DFT results

With r²SCAN, we obtain for C6H10O6 [C2] (P = 2 GPa) (remark: doubtful) an electron effective mass of 7.55 m_e. Calculations on a freestanding sheet of NbSe2Cl2 (ε_yy = +2%, other strain components zero, y in-plane and ⊥ shortest lattice vector) with DFT-LDA yield an electron effective mass of 1.41 m_e. Calculations on silicon diphosphide (SiP2) [Pa-3] (same cell size and shape as GeP2) with TM yield a density of states within about 0.4 eV of the Fermi level of 0.135 states/eV per atom. Calculations on Li2TeBr6 [R-3] with rev-vdW-DF2 yield a volume of 27.4 Å³/atom.